DFT results

We ran PBEsol on rutile-type TiO2 ((110) film at -1% biaxial strain, space group Imma, the ideal rutile cell's axes a ≤ b) (remark: the same calculation in PBEsol on the r2SCAN+rVV10 structure missed its lab check) and found that its clamped-ion permittivity ε∞,a is 7.16, its optical dielectric constant along the b axis is 7.16 and its cc component of the high-frequency dielectric tensor ε∞ is 8.64.
When rutile TiO2 with 1 Si for Ti in 8 formula units ((101) film clamped to the lattice of SnO2, space group P1, the ideal rutile cell's axes) is calculated with PBEsol on r2SCAN+rVV10 geometries (remark: this method missed its lab check), the clamped-ion permittivity ε∞,a is 5.75, the optical dielectric constant along the b axis is 5.71 and the cc component of the high-frequency dielectric tensor ε∞ is 7.56.